Crystal, Symmetry, System, Method, Formation energy [eV]
La4FeSb2S10, Pbcm, "neutral Fe vacancy, Fe-rich", DFT-r2SCAN, 0.54
Ba4Ag4Si2Te9, "Pbam, No. 55", "neutral Ag vacancy defect, site 4g at 0.23 0.12 0, Ag-rich", r²SCAN+rVV10, 0.05
CaY2O4, Fd-3m, "neutral Y vacancy, Y-rich", DFT-r2SCAN, 13.91
GaNbO4, "C2/m, No. 12", "neutral Nb vacancy defect, Nb-rich", DFT-r2SCAN, 14.20